ωB97X-D3(BJ) run on gaseous SO2Br⁻, singlet, anion of: bromodioxosulfur finished: harmonic normal-mode frequency no. 1 of 6 counted from the lowest = 131 cm-1, harmonic normal-mode frequency no. 2 of 6 counted from the lowest = 175 cm-1, harmonic normal-mode frequency no. 3 of 6 counted from the lowest = 342 cm-1, harmonic normal-mode frequency no. 4 of 6 counted from the lowest = 545 cm-1, harmonic normal-mode frequency no. 5 of 6 counted from the lowest = 1175 cm-1, harmonic normal-mode frequency no. 6 of 6 counted from the lowest = 1328 cm-1
r2SCAN+rVV10 run on Si(100)-(2×1), with one NH2 and one H on each dimer, and every NH2 on the same side of the row, band of the symmetric N-H stretch of NH2 bonded to Si (4 modes per cell), 1.2 nm² cell finished: intensity-weighted centroid of the harmonic frequencies = 3476 cm-1, fundamental frequency in the Morse oscillator model = 3317 cm-1, harmonic frequency of the deuterated isotopologue (D replacing H) = 2513 cm-1